Computed values

r2SCAN+SOC predicts that the point defect Ga_Pd (site 1 of 4) in Pd20Te7 (R-3) (1 out of 20) has a density of states within about 0.4 eV of the Fermi level of 0.426 states/eV per atom.
optPBE-vdW predicts that a neutral Cu vacancy in YCu4Ga8 (C2/m) (26-atom cell) has a density of states within about 0.4 eV of the Fermi level of 0.308 states/eV per atom.
rVV10 gives the point defect Ga_Ta in 1T-TaS2 (1 out of 9) a density of states within about 0.4 eV of the Fermi level of 0.436 states/eV per atom.
GAM predicts that MgTiCu4In2 (P4/mmm) has a density of states within about 0.4 eV of the Fermi level of 0.369 states/eV per atom.
OFR2 predicts that Ba2RhPdGa (P4/nmm) has a density of states within about 0.4 eV of the Fermi level of 0.455 states/eV per atom.
r²SCAN predicts that SrRh4Ga6 (P-6m2) has a density of states within about 0.4 eV of the Fermi level of 0.409 states/eV per atom.
SOGGA predicts that Cu substituting for Ag in Ca2AgAl7 (P-4m2) (1 in 4) has a density of states within about 0.4 eV of the Fermi level of 0.275 states/eV per atom.
HSE03 predicts that the point defect Se_Te in Nb5Te (C2/m) (1 out of 4) has a density of states within about 0.4 eV of the Fermi level of 0.596 states/eV per atom.
HSE predicts that the point defect Va_Rh^× in CaMg8Rh4 (C2/m) (26-atom simulation cell) has a density of states within about 0.4 eV of the Fermi level of 0.340 states/eV per atom.
GGA-PBEsol gives Ta4IrCo (P4/mcc) a density of states within about 0.4 eV of the Fermi level of 0.867 states/eV per atom, a shear modulus (Hill average) of 84.51 GPa, a Young's modulus (Hill average) of 227.7 GPa, an elastic constant C11 of 370.6 GPa, an elastic constant C12 of 209.8 GPa and an elastic constant C13 of 161.5 GPa.
r²SCAN gives Ti2TaNbRu2Al10 (I4/mmm) a density of states within about 0.4 eV of the Fermi level of 0.606 states/eV per atom and an energy of mixing from TiTaRuAl5 and TiNbRuAl5 in the P4/mmm structure of -0.213 meV/atom.
GGA-PBEsol gives the point defect Ga_i^× in Ag3Ga2Al6 (R-3m) (44-atom simulation cell) a density of states within about 0.4 eV of the Fermi level of 0.347 states/eV per atom.
HSEsol predicts that La2Zr2BiSb (Fmm2) has a density of states within about 0.4 eV of the Fermi level of 0.949 states/eV per atom.
r²SCAN predicts that the point defect Va_In^× (next to 4 As) in In3Al3N2As4 (P3m1) (36-atom simulation cell) has a density of states within about 0.4 eV of the Fermi level of 0.213 states/eV per atom.
HSE predicts that the point defect Mg_Pd (site 1 of 2) in D022 TaPd3 (1 out of 27) has a density of states within about 0.4 eV of the Fermi level of 0.285 states/eV per atom.
LDA predicts that Ca2Cu2Sn (C2/c) has a density of states within about 0.4 eV of the Fermi level of 0.390 states/eV per atom.